First-principles data

RuPt2 [I4/mmm] / r2SCAN / optical dielectric constant (real part, 633 nm): -27 / ε2 at 633 nm: 31
AlAuNi [I4mm] / r2SCAN / optical dielectric constant (real part, 633 nm): -9.6 / ε2 at 633 nm: 12
WMnCoIr [Pmmm] / r2SCAN / optical dielectric constant (real part, 633 nm): 7.7 / ε2 at 633 nm: 42
TaNiP [P21/m] / r2SCAN / optical dielectric constant (real part, 633 nm): 7.3 / ε2 at 633 nm: 18
Ag2Mg4Y [Cmmm] / r2SCAN / optical dielectric constant (real part, 633 nm): -11 / ε2 at 633 nm: 17
Ni5PtSn2 [I4/mmm] / r2SCAN / optical dielectric constant (real part, 633 nm): -12 / ε2 at 633 nm: 25
MgScZn2 [Cmcm] / r2SCAN / optical dielectric constant (real part, 633 nm): -5.1 / ε2 at 633 nm: 14
Ag3IrMg4 [P4/mmm] / r2SCAN / optical dielectric constant (real part, 633 nm): -14 / ε2 at 633 nm: 15
Au8CaGa2 [C2/m] / r2SCAN / optical dielectric constant (real part, 633 nm): -17 / ε2 at 633 nm: 21
CaGe2Rh4 [P42/mnm] / r2SCAN / optical dielectric constant (real part, 633 nm): 2.4 / ε2 at 633 nm: 27
La2Pd3AuP4 [P-4m2] / r2SCAN / optical dielectric constant (real part, 633 nm): 5.4 / ε2 at 633 nm: 13
AlGaSc [Pnma] / r2SCAN / optical dielectric constant (real part, 633 nm): 1.2 / ε2 at 633 nm: 22
Ca4Pd2Ag3 [P-3m1] / r2SCAN / optical dielectric constant (real part, 633 nm): -11 / ε2 at 633 nm: 10
Ag2In5Mg4 [P2/m] / r2SCAN / optical dielectric constant (real part, 633 nm): -32 / ε2 at 633 nm: 18
C2La2Mo [P42/mnm] / r2SCAN / optical dielectric constant (real part, 633 nm): 3.5 / ε2 at 633 nm: 21
Ag5Ni2Y4 [P2/m] / r2SCAN / optical dielectric constant (real part, 633 nm): -6.6 / ε2 at 633 nm: 16